First-principles data

Calculations on PbSb2O6-type calcium metaantimonate in #162 with r2SCANh yield a formation energy of -2.07 eV/atom.
With r2SCAN, we obtain for Sr4V4O11 in Pm a density of 5.18 g/cm³, an energy above competing phases of 22 meV/atom and a cohesive energy of 5.95 eV/atom.
With r2SCAN, we obtain for BaLa2PtO5 in P4/mbm a formation energy of -2.90 eV/atom.
Calculations on Ba2PbCeO6 in #14 (element: O) with the Bethe-Salpeter equation for an X-ray absorption spectrum (on r2SCAN's bands) (remark: at one of O's 3 sites) yield a cross-section at the first peak of the O K edge by the Bethe-Salpeter equation of 1.54 Mb.